Formula	Symmetry	System	Method	Remark	Result
Ge2TeI2	R-3m	-	hybrid DFT (HSE06)	-	calculated min. direct gap 1.64 eV
KSr2As	R-3m	-	r²SCAN+rVV10	-	B_0 11 GPa
Sr2CrVO6	Fm-3m	-	r²SCAN+U	-	shear modulus G 115 GPa; elastic modulus 286 GPa
Pb4Bi3	I-43d	(411) surface	r²SCAN+rVV10	-	γ_surf 0.48 J/m²
V2Mo3	R-3m	(0001) slab	DFT (r2SCAN)	-	γ_surf 3.29 J/m²
HfTa2C2	R-3m	-	DFT (r2SCAN)	-	shear modulus G 175 GPa; elastic modulus 430 GPa
CsCoMn2O6	P-31m	temperature: 300	Boltzmann equation in PET-OMat, on a structure that the potential relaxed and DFT didn't	without scattering by spins	phononic thermal conductivity κ_ph parallel to the crystallographic b axis at room temperature from the BTE with a machine learning potential (MLP) 40.66 W/mK; MLIP-based BTE lattice thermal conductivity along c at room temperature 0.88 W/mK
Sc2SbBr2	P-3m1	wavelength: 555, thickness: 200	DFT-PBEsol	-	lowest of the three principal plasma energies 0.51 eV; second-highest principal plasma energy divided by the highest 1; spectral reflectance at 555 nm 21 %; −ε_1/ε_2 at 555 nm 0.00; color coordinate L* 52; redness (a*) -2
Sc2RhIr	Fm-3m	-	DFT (r2SCAN)	-	B_0 166 GPa
Li5Pd4As	P4/m	-	DFT (r2SCAN)	-	net magnetic moment μ 0.00 Bohr magnetons per atom
RbCuGeS3	P4cc	(101) surface	DFT (r2SCAN)	-	γ_surf 0.29 J/m²
ordered Ge0.75Si0.25O2	Pmmm	-	hybrid DFT (HSE06)	-	calculated min. direct gap 4.42 eV; calculated band gap in the presence of spin-orbit coupling 4.42 eV
CaV2O6 (calcium metavanadate)	C2/m	temperature: 300	Boltzmann equation in r²SCAN+U	-	r2SCAN+U BTE lattice thermal conductivity κ_lat at room temperature, averaged over x, y and z 3.97 W/mK; lattice thermal conductivity κ_l along the lowest-conductivity direction, calculated with r²SCAN+U at room temperature 1.87 W/mK; κ_L,max/κ_L,min (r2SCAN+U, 300 K) 3.6; mean relative phonon linewidth at room temperature (r2SCAN+U) 3.9 %; off-diagonal share of the phonon thermal conductivity at room temperature in an r2SCAN+U BTE calculation 11.08 %
SrCaNi2H6	Amm2	-	DFT (r2SCAN)	-	formation energy per atom -0.47 eV/atom
Cs2TlInSb2	P-1	temperature: 300	r²SCAN+rVV10	-	κ_L,c(300 K) from DFT (r2SCAN) + phonon BTE 0.63 W/mK
ZrPt3	P6_3/mmc	-	HSE06, intrinsic part, bands filled at 300 K	-	spin-Hall conductivity (SHC) at the HSE06 level 166 ħ/e S/cm; SHC for spin along the spin-current direction (HSE06) 42 ħ/e S/cm